Simulation summary

[r²SCAN] SnZrGeSiO8 (No. 6): average bond length from Sn to its 6 closest atoms = 2.040 Å, average bond length from Zr to its 6 closest atoms = 2.076 Å